Computed values

[DFT (LDA)] trigonal silver indium sulfide (space group P3m1, trigonal): density of states within about 0.2 eV of the Fermi level = 0.193 states/eV per atom